Computed values

Compound & Case & Functional & Remark & ²⁹Si isotropic hyperfine coupling constant [MHz] & Axial spin-dipolar term b of the ²⁹Si A-tensor (A∥ = a$_{iso}$ + 2b) [MHz] \\
\hline
Si & H interstitial defect paired with a substitutional Au dopant, charge -1, spin 1/2, about C1 symmetry, nucleus: Si with 4 Si at 2.36 to 2.37 Å, 5.95 Å from the atom with the most spin & PBEsol on HSE06 geometries & the isotropic part lacks core polarization & -14.4 & -3.62 \\